DFT results

- single Y atom on freestanding 1H-MoSe2 monolayer with two adjacent Se column vacancies (four Se atoms missing): rev-vdW-DF2 on r²SCAN+rVV10 geometries (remark: not checked against measurements; a trap on the path costs more to leave; the highest hop lies on one face, not in the crossing; leaving the opening costs more) barrier to pass through the sheet from where it lands 0.64 eV
- one Sr atom on free-standing monolayer 1H-MoSe2 with a vacancy of one Mo and three of its Se neighbours (cut from the upper face): rev-vdW-DF2 on r²SCAN+rVV10 geometries (remark: not checked against measurements; leaving the opening costs more) barrier to pass through the sheet from where it lands (from above) 1.28 eV, barrier to pass through the sheet from where it lands (from below) 1.29 eV, barrier to pass through the sheet from its deepest site 1.57 eV
- one V atom on a free-standing GaS monolayer missing one S atom from its upper face: RPBE on r²SCAN+rVV10 geometries (remark: not checked against measurements; a trap on the path costs more to leave; from below, a trap on the path costs more to leave) barrier to pass through the sheet from where it lands (from above) 1.56 eV, barrier to pass through the sheet from where it lands (from below) 0.86 eV
- single Nb atom on freestanding 1H-WSe2 monolayer with two adjacent Se column vacancies (four Se atoms missing): HSE06+rVV10 on r²SCAN+rVV10 geometries (remark: not checked against measurements; leaving the opening costs more) barrier to pass through the sheet from where it lands 1.35 eV